Relaxed structures from a DFT study of interstitial O near the interface of Al2O3 on 4H-SiC(0001)

They can include metastable forms and reference structures, such as a clean host or a free molecule. Learned potentials proposed many of the starting structures, and made any amorphous part.

A periodic cell (Al50C75H4O82Si75, charge +2), relaxed in r2SCAN:
286
Lattice="11.0974 0 0 -0.4268 11.0892 0 0.2194 0.2714 24.2736" pbc="T T T"
C 8.154 0.751 0.149
C 7.314 3.702 0.21
C 4.274 4.41 0.169
C 6.481 6.616 0.211
C 0.416 8.16 0.198
C 5.569 9.593 0.182
C 0.033 0.041 0.272
C 5.164 1.481 0.312
C 1.28 5.193 0.338
C 3.411 7.485 0.262
C 8.663 8.863 0.259
C 2.56 10.452 0.259
C 2.201 2.309 0.363
C 10.269 2.95 0.363
C 9.45 5.918 0.406
Si 6.468 0.218 0.817
Si 5.602 3.233 0.838
Si 4.738 6.154 0.761
Si 6.876 8.357 0.792
Si 8.531 2.44 0.895
Si 7.718 5.4 0.904
Si 1.699 6.976 0.87
Si 3.916 9.17 0.902
Si 0.877 9.832 0.892
Si 8.978 10.631 0.875
Si 3.49 1.033 0.985
Si 0.499 1.746 0.963
Si 2.643 4.021 0.997
Si 9.907 7.646 0.99
Si 10.712 4.695 1.053
C 6.451 0.26 2.736
C 5.589 3.234 2.749
C 4.724 6.193 2.701
C 6.893 8.403 2.713
C 3.459 1.021 2.827
C 0.486 1.753 2.82
C 8.567 2.477 2.786
C 2.603 3.991 2.841
C 7.721 5.434 2.789
C 1.736 6.927 2.773
C 9.868 7.662 2.84
C 3.873 9.169 2.774
C 0.9 9.886 2.774
C 9.012 10.629 2.766
C 10.705 4.694 2.879
Si 1.758 0.509 3.447
Si 9.852 1.257 3.427
Si 6.862 1.987 3.401
Si 3.903 2.755 3.44
Si 8.98 4.199 3.449
Si 6.007 4.96 3.393
Si 3.041 5.724 3.422
Si 8.146 7.165 3.413
Si 5.176 7.911 3.365
Si 2.179 8.649 3.419
Si 10.286 9.396 3.428
Si 7.301 10.123 3.389
Si 4.334 10.871 3.425
Si 0.906 3.476 3.477
Si 0.049 6.437 3.467
C 1.753 0.519 5.322
C 9.86 1.269 5.314
C 6.863 1.998 5.296
C 3.89 2.747 5.32
C 0.902 3.479 5.344
C 8.997 4.216 5.328
C 6.009 4.966 5.29
C 3.035 5.711 5.311
C 0.047 6.438 5.337
C 8.147 7.18 5.301
C 5.166 7.918 5.273
C 2.178 8.654 5.305
C 10.289 9.405 5.31
C 7.299 10.132 5.285
C 4.315 10.874 5.306
Si 6.447 0.274 5.932
Si 3.461 1.019 5.943
Si 8.566 2.494 5.945
Si 5.598 3.244 5.936
Si 7.716 5.459 5.936
Si 4.741 6.202 5.935
Si 9.854 7.68 5.939
Si 6.867 8.412 5.929
Si 3.888 9.148 5.933
Si 0.899 9.885 5.948
Si 9.001 10.633 5.935
Si 0.47 1.753 5.956
Si 2.61 3.984 5.952
Si 10.708 4.713 5.96
Si 1.753 6.934 5.955
C 6.442 0.272 7.81
C 3.462 1.023 7.818
C 0.479 1.754 7.831
C 8.567 2.498 7.826
C 5.606 3.25 7.817
C 2.613 3.981 7.831
C 10.713 4.713 7.835
C 7.73 5.466 7.813
C 4.744 6.202 7.821
C 1.756 6.928 7.833
C 9.86 7.685 7.81
C 6.867 8.413 7.813
C 3.885 9.152 7.822
C 0.906 9.881 7.824
C 9.003 10.636 7.813
Si 5.172 1.522 8.443
Si 8.134 0.771 8.457
Si 2.188 2.257 8.466
Si 10.278 2.983 8.455
Si 7.305 3.76 8.473
Si 4.321 4.478 8.459
Si 1.325 5.205 8.473
Si 9.432 5.969 8.458
Si 6.451 6.69 8.471
Si 3.459 7.43 8.47
Si 0.468 8.157 8.466
Si 8.57 8.914 8.455
Si 5.589 9.641 8.474
Si 2.606 10.393 8.468
Si 10.718 11.114 8.452
C 8.115 0.767 10.345
C 5.175 1.536 10.307
C 10.27 2.971 10.33
C 4.324 4.472 10.347
C 9.453 5.988 10.322
C 8.569 8.924 10.327
C 10.727 11.102 10.327
C 2.198 2.263 10.368
C 7.317 3.785 10.379
C 1.328 5.19 10.368
C 6.461 6.687 10.352
C 3.453 7.425 10.363
C 0.48 8.146 10.352
C 5.58 9.635 10.37
C 2.609 10.407 10.365
Si 0.476 1.744 10.923
Si 8.552 2.49 10.916
Si 5.619 3.25 10.946
Si 8.998 10.642 10.928
Si 6.405 0.272 10.996
Si 3.49 1.047 10.979
Si 2.623 3.986 10.969
Si 10.694 4.712 10.953
Si 4.762 6.199 10.969
Si 1.75 6.901 10.984
Si 9.859 7.706 10.981
Si 6.873 8.405 11.014
Si 3.876 9.143 10.979
Si 0.907 9.864 10.965
Si 7.788 5.525 11.054
H 0.507 1.699 12.395
O 10.591 4.678 12.532
H 4.731 6.177 12.459
O 6.175 0.313 12.616
O 3.632 1.137 12.648
O 8.43 2.449 12.569
O 5.602 3.19 12.609
O 2.765 4.008 12.642
O 1.832 6.86 12.642
O 9.751 7.896 12.626
O 6.906 8.279 12.608
O 3.748 9.239 12.626
O 0.887 9.671 12.603
O 9.077 10.743 12.555
O 8.012 5.699 12.677
Al 4.25 10.816 13.49
Al 3.988 2.896 13.595
Al 8.125 7.444 13.571
Al 9.362 4.138 13.671
Al 2.005 8.489 13.694
Al 10.188 9.452 13.705
Al 9.578 1.068 13.76
Al 6.908 2.396 13.777
Al 2.559 5.445 13.939
O 10.335 2.648 14.132
O 10.52 11.153 14.393
O 7.97 1.053 14.603
O 5.154 1.966 14.645
O 7.749 3.795 14.601
O 8.699 8.949 14.607
O 2.717 10.171 14.606
O 3.942 4.416 14.727
O 2.882 7.113 14.73
O 2.074 1.758 14.849
O 0.469 8.748 14.782
Al 1.13 11.13 14.869
Al 0.717 2.855 15.049
O 1.268 4.596 14.962
O 9.77 5.273 15.038
O 5.158 10.48 15.142
O 7.628 6.852 15.238
Al 7.947 5.169 15.73
Al 6.693 11.207 15.771
Al 0.137 5.534 15.98
Al 3.83 9.645 16.075
Al 8.141 8.432 16.205
Al 4.76 1.404 16.256
Al 4.464 4.431 16.408
Al 2.855 7.193 16.488
O 10.975 2.43 16.627
O 0.992 6.916 16.65
Al 0.387 8.641 16.602
O 0.614 10.736 16.601
O 6.258 4.425 16.754
O 4.54 8.039 16.807
O 6.419 1.405 16.896
O 2.322 8.916 16.867
O 7.382 10.059 16.897
O 3.482 11.154 17.036
O 4.084 2.81 17.13
O 9.704 8.48 17.135
O 8.919 5.112 17.305
O 3.279 5.567 17.254
Al 0.256 0.991 17.556
O 0.36 4.733 17.638
Al 6.868 2.978 17.677
O 7.296 7.519 17.688
Al 10.051 3.607 17.75
Al 1.925 10.49 17.858
O 8.547 2.655 18.08
Al 5.634 7.816 18.18
Al 8.674 6.569 18.29
O 1.859 1.152 18.384
Al 1.897 5.205 18.385
O 9.692 11.24 18.537
Al 3.307 2.154 18.568
O 0.583 9.126 18.6
Al 7.104 10.356 18.669
Al 9.9 9.164 18.938
O 5.539 9.513 18.887
O 10.643 2.636 19.237
O 2.421 3.598 19.186
O 6.18 3.48 19.344
Al 9.162 1.482 19.387
O 9.829 7.329 19.399
O 2.673 10.06 19.383
O 7.363 0.854 19.547
O 4.612 1.211 19.48
O 5.36 6.49 19.475
O 1.742 6.526 19.623
O 8.203 9.389 19.611
O 8.089 5.629 19.683
Al 4.303 10.494 19.679
Al 1.809 8.447 19.777
Al 6.468 5.144 19.899
Al 1.039 2.885 20.084
Al 5.96 2.054 20.423
O 3.431 8.172 20.565
Al 9.337 6.388 20.834
O 0.728 4.348 21.009
Al 4.467 6.92 21.01
O 10.24 9.722 21.002
O 1.513 1.412 21.056
O 9.603 1.14 21.176
Al 1.619 5.892 21.338
Al 8.515 9.265 21.394
Al 11.153 0.321 21.488
O 1.379 8.949 21.512
O 4.504 10.359 21.453
O 4.434 2.569 21.605
O 3.462 5.502 21.574
O 8.249 7.492 21.688
O 7.217 2.364 21.792
O 6.422 5.171 21.755
O 10.965 6.741 21.759
O 9.117 4.873 21.9
O 5.716 7.907 21.868
Al 3.029 9.309 22.012
O 7.267 10.409 21.989
Al 3.006 1.447 22.101
Al 8.28 0.993 22.39
Al 10.797 4.607 22.422
Al 7.662 3.98 22.492
Al 6.885 6.803 22.542
Al -0.037 8.504 22.494
Al 5.759 9.627 22.478
Al 3.957 4.075 22.589
O 2.717 10.939 23.028
O 3.495 8.029 23.126
O 9.358 9.146 23.138
O 0.392 0.313 23.161
O 2.619 2.8 23.189
O 10.457 3.094 23.215
O 1.27 5.272 23.183
H 5.36 1.744 23.491
H 9.671 6.291 23.595

A periodic cell (Al50C75H4O82Si75, charge +1, net moment 1 μB), relaxed in r2SCAN:
286
Lattice="11.0974 0 0 -0.4268 11.0892 0 0.2194 0.2714 24.2736" pbc="T T T"
C 8.21 0.805 0.103
C 7.311 3.748 0.204
C 4.312 4.478 0.166
C 6.483 6.661 0.216
C 0.428 8.13 0.222
C 8.629 8.841 0.231
C 5.578 9.639 0.183
C 5.179 1.527 0.304
C 10.299 3.226 0.266
C 3.421 7.535 0.286
C 2.556 10.505 0.262
C 2.292 2.43 0.394
C 1.305 5.249 0.398
C 9.436 6.007 0.43
Si 6.484 0.275 0.805
Si 8.615 2.552 0.8
Si 5.612 3.285 0.842
Si 4.746 6.213 0.769
Si 6.85 8.387 0.821
Si 8.913 10.601 0.817
Si 0.525 2.143 0.875
Si 7.722 5.452 0.902
Si 1.714 7 0.899
Si 3.918 9.222 0.909
Si 0.928 9.761 0.896
Si 3.493 1.097 0.985
Si 2.695 4.125 1.013
Si 9.899 7.687 1.007
Si 10.694 4.83 1.084
C 6.472 0.307 2.718
C 0.49 1.811 2.719
C 8.597 2.532 2.72
C 5.602 3.278 2.746
C 4.735 6.238 2.709
C 6.894 8.441 2.724
C 9.034 10.659 2.7
C 3.478 1.067 2.82
C 7.728 5.476 2.787
C 1.754 6.976 2.796
C 3.886 9.218 2.778
C 0.905 9.929 2.756
C 2.627 4.043 2.854
C 10.718 4.768 2.903
C 9.875 7.708 2.853
Si 1.76 0.568 3.394
Si 9.865 1.311 3.361
Si 6.891 2.039 3.367
Si 3.917 2.8 3.44
Si 8.994 4.247 3.44
Si 6.016 5.005 3.394
Si 3.053 5.773 3.438
Si 8.153 7.205 3.419
Si 5.177 7.955 3.374
Si 2.192 8.696 3.425
Si 10.295 9.437 3.417
Si 7.31 10.166 3.372
Si 4.346 10.92 3.417
Si 0.915 3.537 3.46
Si 0.062 6.494 3.488
C 1.758 0.564 5.283
C 9.874 1.304 5.265
C 6.883 2.039 5.27
C 3.904 2.786 5.316
C 0.913 3.514 5.328
C 9.007 4.253 5.319
C 6.02 5.005 5.289
C 3.046 5.753 5.321
C 8.157 7.216 5.304
C 5.175 7.958 5.276
C 2.189 8.7 5.308
C 10.299 9.447 5.297
C 7.316 10.171 5.267
C 4.33 10.916 5.298
C 0.06 6.484 5.351
Si 6.463 0.314 5.915
Si 3.47 1.056 5.924
Si 0.48 1.788 5.93
Si 8.583 2.528 5.923
Si 5.615 3.279 5.925
Si 2.624 4.019 5.945
Si 7.728 5.492 5.934
Si 4.753 6.238 5.938
Si 9.865 7.719 5.939
Si 6.879 8.449 5.924
Si 3.901 9.19 5.932
Si 0.909 9.93 5.932
Si 9.016 10.673 5.916
Si 10.72 4.75 5.952
Si 1.767 6.975 5.961
C 6.452 0.307 7.796
C 3.467 1.054 7.804
C 0.484 1.785 7.81
C 8.579 2.527 7.809
C 5.616 3.28 7.808
C 2.62 4.013 7.824
C 10.723 4.745 7.827
C 7.739 5.497 7.81
C 4.754 6.236 7.821
C 1.766 6.964 7.836
C 9.868 7.72 7.809
C 6.875 8.45 7.808
C 3.894 9.187 7.821
C 0.912 9.918 7.812
C 9.012 10.671 7.798
Si 8.146 0.799 8.44
Si 5.18 1.55 8.426
Si 2.195 2.285 8.448
Si 10.289 3.01 8.438
Si 4.333 4.507 8.448
Si 8.581 8.945 8.444
Si 10.727 11.144 8.438
Si 7.318 3.786 8.46
Si 1.335 5.235 8.466
Si 9.444 5.997 8.451
Si 6.464 6.721 8.464
Si 3.472 7.462 8.466
Si 0.478 8.191 8.458
Si 5.601 9.676 8.465
Si 2.614 10.424 8.456
C 8.124 0.791 10.333
C 5.178 1.56 10.296
C 10.276 2.994 10.315
C 4.331 4.498 10.341
C 9.461 6.009 10.32
C 6.469 6.714 10.346
C 0.485 8.175 10.349
C 8.576 8.948 10.319
C 10.73 11.127 10.32
C 2.2 2.289 10.356
C 7.326 3.803 10.375
C 1.332 5.215 10.367
C 3.46 7.454 10.361
C 5.59 9.668 10.369
C 2.612 10.432 10.358
Si 0.478 1.772 10.908
Si 8.561 2.51 10.9
Si 5.623 3.275 10.928
Si 10.693 4.734 10.948
Si 9 10.664 10.913
Si 6.41 0.309 10.983
Si 3.489 1.073 10.96
Si 2.627 4.011 10.951
Si 7.788 5.549 11.038
Si 4.768 6.23 10.958
Si 1.754 6.93 10.972
Si 9.86 7.731 10.965
Si 6.876 8.434 11.003
Si 3.882 9.177 10.964
Si 0.91 9.894 10.96
H 0.505 1.727 12.383
H 4.737 6.199 12.448
O 10.584 4.658 12.53
O 9.074 10.739 12.547
O 6.191 0.38 12.618
O 3.629 1.158 12.637
O 8.447 2.439 12.562
O 5.607 3.195 12.6
O 2.773 4.019 12.632
O 1.827 6.879 12.634
O 9.747 7.902 12.618
O 6.91 8.298 12.601
O 3.767 9.27 12.614
O 0.892 9.698 12.606
O 8 5.709 12.668
Al 4.253 10.841 13.484
Al 4.013 2.902 13.562
Al 8.109 7.428 13.557
Al 6.9 2.337 13.737
Al 9.357 4.099 13.661
Al 2.005 8.483 13.681
Al 10.157 9.436 13.696
Al 9.565 1.047 13.76
Al 2.545 5.417 13.935
O 10.324 2.62 14.159
O 10.475 11.119 14.423
O 7.959 1.022 14.609
O 5.123 1.927 14.636
O 7.728 3.755 14.577
O 8.689 8.906 14.618
O 2.714 10.134 14.605
O 3.925 4.385 14.734
O 2.872 7.077 14.73
O 0.468 8.758 14.774
O 2.032 1.671 14.894
Al 1.094 11.045 14.862
O 1.259 4.545 14.967
O 9.751 5.241 15.037
Al 0.707 2.796 15.074
O 5.153 10.443 15.13
O 7.606 6.816 15.232
Al 7.924 5.126 15.697
Al 6.677 11.169 15.773
Al 0.123 5.489 15.971
Al 3.824 9.599 16.059
Al 8.139 8.368 16.216
Al 4.72 1.372 16.252
Al 4.424 4.385 16.421
Al 2.834 7.148 16.488
O 0.969 6.88 16.625
Al 0.367 8.605 16.599
O 0.589 10.659 16.616
O 10.963 2.376 16.664
O 6.212 4.369 16.75
O 4.531 7.984 16.814
O 6.381 1.363 16.898
O 2.315 8.868 16.859
O 7.357 10.003 16.896
O 3.468 11.104 17.03
O 4.025 2.766 17.143
O 9.696 8.456 17.136
O 8.85 5.002 17.287
O 3.237 5.52 17.278
Al 0.239 0.911 17.55
O 0.318 4.7 17.634
Al 6.848 2.937 17.668
O 7.282 7.406 17.705
Al 10.018 3.552 17.758
Al 1.923 10.429 17.849
O 8.519 2.576 18.067
Al 5.624 7.761 18.19
Al 8.593 6.387 18.34
O 1.828 1.082 18.404
Al 1.852 5.152 18.411
Al 3.256 2.109 18.588
O 0.565 9.02 18.606
O 9.705 11.249 18.615
Al 7.092 10.304 18.667
O 5.519 9.467 18.885
Al 9.88 8.95 18.964
O 2.34 3.538 19.23
O 10.568 2.681 19.311
O 6.142 3.421 19.338
Al 9.144 1.465 19.41
O 9.804 7.136 19.367
O 2.659 9.998 19.367
O 4.578 1.166 19.486
O 5.365 6.435 19.503
O 7.366 0.792 19.576
O 8.147 9.254 19.553
O 8.12 5.399 19.741
O 1.686 6.423 19.683
Al 4.28 10.447 19.673
Al 1.782 8.376 19.797
Al 6.451 5.069 19.932
Al 0.97 2.838 20.161
Al 5.925 2.011 20.43
O 3.4 8.127 20.572
Al 9.417 6.219 20.886
O 10.142 9.525 20.87
Al 4.432 6.879 21.021
O 1.457 1.335 21.117
O 9.652 1.07 21.231
O 0.693 4.185 21.243
Al 8.433 9.091 21.343
Al 10.729 11.192 21.296
Al 1.506 5.829 21.435
O 1.352 9.004 21.473
O 4.484 10.326 21.45
O 4.435 2.558 21.597
O 3.427 5.482 21.597
O 8.198 7.305 21.579
O 10.975 6.8 21.742
O 7.217 2.309 21.782
O 6.404 5.101 21.781
O 5.701 7.863 21.87
O 9.227 4.668 22.013
Al 2.995 9.314 22.005
O 7.254 10.32 21.958
Al 2.993 1.471 22.128
Al 8.255 0.903 22.353
Al 7.647 3.931 22.508
Al -0.058 8.552 22.514
Al 5.724 9.581 22.491
Al 3.988 4.094 22.601
Al 6.861 6.752 22.555
Al 10.831 4.308 22.76
O -0.155 10.499 22.928
O 2.681 10.971 23.029
O 3.503 8.084 23.141
O 9.174 8.87 23.12
O 2.661 2.861 23.194
O 1.252 5.305 23.249
H 5.373 1.789 23.484
H 9.727 6.337 23.617
O 0.499 1.254 23.989
C -0.169 11.047 24.17

A periodic cell (Al50C75H4O82Si75), relaxed in r2SCAN:
286
Lattice="11.0974 0 0 -0.4268 11.0892 0 0.2194 0.2714 24.2736" pbc="T T T"
C 8.195 0.809 0.1
C 7.314 3.747 0.208
C 4.319 4.484 0.167
C 6.484 6.657 0.218
C 0.435 8.121 0.232
C 5.585 9.634 0.185
C 5.176 1.526 0.308
C 10.303 3.224 0.27
C 3.427 7.531 0.285
C 8.609 8.84 0.252
C 2.571 10.495 0.276
C 2.307 2.446 0.418
C 1.312 5.247 0.406
C 9.441 6.006 0.436
Si 6.49 0.276 0.796
Si 0.535 2.122 0.846
Si 8.619 2.545 0.792
Si 5.613 3.284 0.839
Si 4.753 6.213 0.763
Si 6.865 8.383 0.817
Si 8.956 10.611 0.774
Si 7.726 5.453 0.9
Si 1.713 7.001 0.894
Si 3.922 9.225 0.901
Si 0.911 9.784 0.873
Si 3.492 1.094 0.987
Si 2.704 4.13 1.017
Si 9.897 7.696 1.003
Si 10.699 4.826 1.085
C 6.475 0.305 2.717
C 0.493 1.807 2.711
C 8.6 2.529 2.719
C 5.605 3.277 2.748
C 4.738 6.237 2.711
C 6.895 8.438 2.728
C 9.033 10.659 2.695
C 3.481 1.065 2.825
C 7.732 5.475 2.789
C 1.759 6.974 2.798
C 3.89 9.215 2.778
C 0.912 9.925 2.758
C 2.632 4.045 2.86
C 10.722 4.767 2.907
C 9.878 7.708 2.856
Si 9.87 1.302 3.35
Si 1.76 0.562 3.387
Si 6.895 2.036 3.361
Si 3.919 2.798 3.437
Si 8.998 4.243 3.435
Si 6.019 5.004 3.39
Si 3.055 5.774 3.436
Si 8.157 7.207 3.414
Si 5.181 7.955 3.37
Si 2.191 8.699 3.417
Si 10.298 9.442 3.405
Si 7.321 10.166 3.36
Si 4.35 10.917 3.412
Si 0.918 3.529 3.451
Si 0.066 6.495 3.483
C 1.76 0.563 5.283
C 9.876 1.303 5.264
C 6.886 2.037 5.27
C 3.907 2.784 5.317
C 0.916 3.511 5.326
C 9.009 4.251 5.319
C 6.022 5.003 5.29
C 3.049 5.751 5.323
C 8.159 7.215 5.305
C 5.177 7.956 5.278
C 2.192 8.698 5.308
C 10.301 9.447 5.296
C 7.318 10.17 5.266
C 4.332 10.913 5.298
C 0.063 6.483 5.352
Si 6.466 0.311 5.909
Si 3.472 1.054 5.919
Si 0.482 1.785 5.924
Si 8.586 2.525 5.917
Si 5.618 3.276 5.921
Si 2.626 4.017 5.94
Si 10.723 4.748 5.946
Si 7.731 5.491 5.929
Si 4.756 6.238 5.935
Si 9.868 7.719 5.933
Si 6.882 8.449 5.918
Si 3.902 9.188 5.928
Si 0.91 9.928 5.926
Si 9.018 10.672 5.91
Si 1.77 6.975 5.956
C 6.453 0.306 7.795
C 3.469 1.052 7.803
C 0.486 1.784 7.81
C 8.58 2.525 7.808
C 5.618 3.278 7.808
C 2.622 4.011 7.824
C 10.726 4.743 7.826
C 7.742 5.495 7.81
C 4.756 6.234 7.822
C 1.768 6.962 7.837
C 9.87 7.719 7.808
C 6.877 8.448 7.807
C 3.896 9.186 7.821
C 0.914 9.916 7.811
C 9.014 10.67 7.797
Si 8.148 0.798 8.436
Si 5.182 1.548 8.424
Si 2.197 2.284 8.445
Si 10.29 3.009 8.434
Si 4.335 4.505 8.446
Si 9.447 5.996 8.447
Si 8.583 8.944 8.44
Si 10.728 11.142 8.434
Si 7.32 3.784 8.457
Si 1.337 5.234 8.463
Si 6.466 6.72 8.46
Si 3.473 7.461 8.464
Si 0.48 8.19 8.455
Si 5.603 9.674 8.462
Si 2.615 10.422 8.453
C 8.124 0.789 10.332
C 5.179 1.559 10.296
C 10.277 2.993 10.314
C 4.333 4.497 10.341
C 9.462 6.008 10.318
C 6.471 6.712 10.345
C 0.487 8.174 10.348
C 8.577 8.947 10.318
C 10.731 11.126 10.32
C 2.202 2.288 10.355
C 7.327 3.802 10.374
C 1.334 5.214 10.367
C 3.462 7.453 10.361
C 5.592 9.667 10.369
C 2.613 10.431 10.357
Si 0.479 1.77 10.906
Si 8.562 2.508 10.898
Si 5.624 3.273 10.928
Si 10.695 4.732 10.944
Si 9.001 10.663 10.911
Si 6.411 0.307 10.982
Si 3.49 1.071 10.958
Si 2.628 4.011 10.951
Si 7.79 5.548 11.035
Si 4.769 6.228 10.956
Si 1.755 6.93 10.971
Si 9.861 7.73 10.963
Si 6.878 8.432 11.001
Si 3.884 9.176 10.964
Si 0.911 9.892 10.958
H 0.505 1.727 12.382
H 4.739 6.198 12.447
O 10.586 4.657 12.527
O 9.072 10.738 12.546
O 6.19 0.378 12.618
O 3.629 1.158 12.636
O 8.444 2.436 12.56
O 5.605 3.193 12.601
O 2.774 4.019 12.633
O 1.827 6.88 12.635
O 9.749 7.901 12.617
O 6.913 8.296 12.6
O 3.77 9.27 12.614
O 0.892 9.696 12.604
O 8.003 5.707 12.666
Al 4.253 10.839 13.487
Al 4.009 2.899 13.565
Al 8.111 7.426 13.558
Al 6.899 2.337 13.739
Al 9.356 4.102 13.658
Al 2.002 8.485 13.685
Al 10.157 9.435 13.697
Al 9.562 1.047 13.758
Al 2.543 5.416 13.94
O 10.322 2.62 14.153
O 10.474 11.121 14.419
O 7.957 1.021 14.609
O 5.119 1.923 14.638
O 7.727 3.757 14.574
O 8.69 8.903 14.618
O 2.713 10.134 14.602
O 3.923 4.383 14.739
O 2.871 7.076 14.732
O 0.467 8.764 14.777
O 2.028 1.674 14.886
Al 1.092 11.045 14.868
O 1.255 4.546 14.967
O 9.753 5.245 15.028
Al 0.703 2.797 15.073
O 5.153 10.438 15.129
O 7.604 6.814 15.228
Al 7.925 5.126 15.7
Al 6.674 11.17 15.778
Al 0.118 5.489 15.978
Al 3.824 9.599 16.064
Al 8.137 8.369 16.22
Al 4.717 1.378 16.259
Al 4.421 4.386 16.43
Al 2.83 7.15 16.493
O 0.964 6.884 16.619
Al 0.362 8.609 16.608
O 0.585 10.666 16.616
O 10.959 2.381 16.658
O 6.211 4.365 16.752
O 4.527 7.982 16.819
O 6.38 1.367 16.895
O 2.313 8.872 16.855
O 7.353 10 16.893
O 3.46 11.107 17.022
O 4.018 2.768 17.149
O 9.693 8.458 17.137
O 8.865 5.016 17.277
O 3.233 5.52 17.281
Al 0.228 0.918 17.556
O 0.323 4.701 17.638
Al 6.84 2.935 17.686
O 7.278 7.403 17.701
Al 10.02 3.556 17.764
Al 1.916 10.432 17.853
O 8.515 2.594 18.075
Al 5.623 7.763 18.201
Al 8.593 6.391 18.344
O 1.823 1.083 18.4
Al 1.855 5.149 18.427
Al 3.252 2.107 18.6
O 0.567 9.02 18.6
O 9.665 11.251 18.575
Al 7.102 10.304 18.673
O 5.52 9.473 18.876
Al 9.881 8.959 18.979
O 2.338 3.536 19.236
O 10.579 2.668 19.297
O 6.129 3.425 19.345
Al 9.138 1.464 19.411
O 9.809 7.135 19.364
O 2.655 10.007 19.368
O 4.58 1.163 19.478
O 5.369 6.438 19.511
O 7.364 0.794 19.566
O 8.143 9.243 19.558
O 8.126 5.384 19.728
O 1.687 6.427 19.687
Al 4.282 10.441 19.682
Al 1.785 8.379 19.805
Al 6.455 5.073 19.943
Al 0.966 2.839 20.173
Al 5.901 2.019 20.447
O 3.419 8.139 20.554
Al 9.423 6.217 20.887
O 10.144 9.552 20.852
Al 4.432 6.888 21.039
O 1.448 1.343 21.123
O 9.641 1.091 21.224
O 0.684 4.193 21.241
Al 1.494 5.842 21.45
Al 8.447 9.085 21.36
O 4.499 10.323 21.449
Al 10.714 11.21 21.366
O 8.184 7.293 21.543
O 1.36 8.969 21.48
O 4.415 2.555 21.597
O 3.425 5.487 21.6
O 10.967 6.799 21.745
O 7.204 2.312 21.78
O 6.407 5.103 21.783
O 5.707 7.867 21.877
O 9.224 4.663 22.011
Al 2.997 9.318 22.015
O 7.265 10.324 21.955
Al 2.958 1.47 22.164
Al 8.252 0.909 22.36
Al 7.645 3.93 22.515
Al -0.061 8.578 22.546
Al 5.737 9.586 22.497
Al 3.981 4.096 22.608
Al 6.872 6.757 22.559
Al 10.828 4.308 22.768
O -0.177 10.477 22.937
O 2.701 10.963 23.025
O 3.507 8.072 23.134
O 9.159 8.81 23.119
O 2.667 2.875 23.21
O 1.253 5.306 23.252
H 5.366 1.788 23.488
H 9.734 6.338 23.623
O 0.588 1.254 23.956
C 10.901 11.041 24.237
